Computed values

| formula | space group | system | experimental value | theory | remark | result |
|---|---|---|---|---|---|---|
| hexagonal MoIrSi | P-62m | - | - | OFR2 | - | atomic volume 14 Å3/atom |
| monoclinic AgAu7CuSn2 | Cm | uniaxial [100] strain of -2.25%, laterally clamped | - | GGA-PBEsol | - | D(E) averaged from about 0.4 eV below to about 0.4 eV above EF 0.311 states/eV per atom; E(ε) − E(0) 4.695 meV per atom; tension-positive uniaxial stress -3.869 GPa |
| hexagonal Zr4AlSiC2 | P-6m2 | - | - | SevenNet-l3i5 (machine-learned potential) | without LO-TO splitting | highest-frequency Γ mode without LO–TO splitting 507 1/cm |
| tetragonal MnAl2 | P4/mmm | 120° magnetic spiral | - | GGA-PBEsol | - | magnetic moment 0.0 μB per atom |
| tetragonal LaCrO4 | I4_1/a | spin-polarized, FM | - | GGA-PBEsol | - | calculated Eg 0.0 eV |
| monoclinic TaNb3As2N2 | Cm | P = 1.5 GPa | - | GGA-PBEsol | - | atomic volume 14 Å3/atom |
| monoclinic Ag2HgSnSTe3 | Cc | - | - | PET-OMAD-S (machine-learned potential) | - | lowest q = 0 optical phonon frequency ν_opt (minus sign if imaginary) 17.60 1/cm |
| hexagonal Xe | P6_3/mmc | P = 1.5 GPa | - | HSE06+D3 | without LO-TO splitting | highest-frequency Γ mode without LO–TO splitting 63 1/cm |
| tetragonal Mn5Te4 | I4/m | - | - | r²SCAN | - | calculated Eg 0.0 eV |
| Sn2ZrS4Te2 | P-3m1 | -2.25% uniaxial strain along [11-20] | - | r²SCAN+rVV10 | - | strain averaged over the two transverse directions 0.642 % |
| tetragonal ZrVGe | I4/mmm | - | - | BEEF-vdW | - | calculated Eg 0.0 eV |
| monoclinic SbNS2F6 | C2/m | - | - | rev-vdW-DF2 | - | calculated Eg 2.5 eV |
| Sr2Pt4SnGeSi2 | P-4m2 | at 8 GPa | - | TASK | - | D(E) averaged from about 0.2 eV below to about 0.2 eV above EF 0.339 states/eV per atom |
| tetragonal Hf4CrC2N3 | I4mm | - | - | GGA-PBEsol | not the ground state | magnetic moment 0.2 μB per atom |
| orthorhombic YPdGeSi | Cmcm | (010) biaxial strain, ε = +1.5% | - | r²SCAN | - | D(E) averaged from about 0.2 eV below to about 0.2 eV above EF 0.288 states/eV per atom; E(ε) − E(0) 2.419 meV per atom; avg. in-plane stress (+ = tension) 1.429 GPa |
| monoclinic Hf2PtSe4Te2 | Cm | - | - | MS-B86bl | - | orientationally averaged effective hole mass (harmonic average) 0.364 m₀ |
| In2O3 | Cmc21 | - | In2O3 (cubic, Ia-3): band gap = 2.8 eV | HSE | - | calculated Eg 2.7 eV |
| trigonal Sn3SSe3Te2 | P3m1 | P3m1 chemical order, 0% hetero-pairs | - | DFT-LDA | - | calculated Eg 0.0 eV |
| orthorhombic MnCo2B4 | Immm | AFM ↑↓↑↓ | - | rMS-RPBEl | - | highest spin moment of any atom 1.741 Bohr magnetons |
| MoMnAs | P4/nmm | - | - | revTPSS | not the ground state | D(E) averaged from about 0.2 eV below to about 0.2 eV above EF 0.789 states/eV per atom; spin polarization near EF -49.18 %; highest spin moment of any atom 3.482 Bohr magnetons |
| B1 CdO | - | uniaxial [001] strain of -4.5%, laterally clamped | CdO (Fm-3m): smallest direct gap = 2.26 eV (polycrystal, optical, degenerate n-type, annealed at 900 C, Burstein-shifted, photocurrent spectroscopy) | HSE | - | calculated minimum direct band gap 2.448 eV; E(ε) − E(0) 22.21 meV per atom; tension-positive uniaxial stress -12.80 GPa |
| Zr2NbPtS8 | Imm2 | - | - | rVV10 | - | enthalpy of formation -1.1 eV atom⁻¹ |
| monoclinic Cu2SiSeS2 | Cc | - | - | DFT-LDA | - | orientationally averaged effective hole mass (harmonic average) 0.404 m₀ |
| tetragonal CrNi2Al | P4/mmm | - | - | r²SCAN | - | D(E) averaged from about 0.4 eV below to about 0.4 eV above EF 0.669 states/eV per atom; spin polarization near EF 10.23 %; highest spin moment of any atom 3.251 Bohr magnetons; E − E(Fm-3m ordering) 60.97 meV per atom |
| orthorhombic Cu2CdSiTe4 | Ama2 | - | - | mBJ | - | absorption edge at α = 10 μm⁻¹ 1.511 eV; R(589 nm) 28.62 %; 589 nm refractive index 3.128; extinction coefficient k at 589 nm 0.698; 193 nm refractive index 1.773; extinction coefficient k at 193 nm 2.130 |
| triclinic C6H4F4Cl2N2 | P-1 | - | - | HSE06+D3 | - | mass density 1.746 g/cc; average nearest-neighbour interatomic distance 1.271 angstrom; a-axis lattice constant 5.861 angstrom; lattice parameter b 5.792 angstrom; lattice parameter c 7.735 angstrom; average distance from the Cl site to its first coordination shell 1.737 angstrom |
| tetragonal CeMnCuGe2 | I-4m2 | - | - | r²SCAN | doubtful: the cell isn't fully relaxed | atomic volume 18 Å3/atom |
| orthorhombic Sc2Ga3 | Immm | - | - | GGA-PBEsol | - | atomic volume 18 Å3/atom |
| monoclinic Sr2WAgO6 | C2/m | uniaxial [001] strain of +2.4% | - | AM05 | - | D(E) averaged from about 0.2 eV below to about 0.2 eV above EF 0.325 states/eV per atom |
| cubic CoNi3Se4 | P-43m | -1.5% (110) biaxial strain, out-of-plane dimension fixed | - | DFT-LDA | - | E(ε) − E(0) 3.136 meV per atom; avg. in-plane stress (+ = tension) -1.993 GPa |
| orthorhombic VPdCoNi | Pmmm | - | - | GGA-PBEsol | - | mass density 9.694 g/cc; average nearest-neighbour interatomic distance 2.514 angstrom; a-axis lattice constant 3.526 angstrom; lattice parameter b 3.585 angstrom; lattice parameter c 3.726 angstrom; average distance from the Pd site to its 12 nearest neighbors 2.555 angstrom |
| monoclinic C6H9GaF3NO | P2_1/c | - | - | optPBE-vdW | - | atomic volume 10 Å3/atom |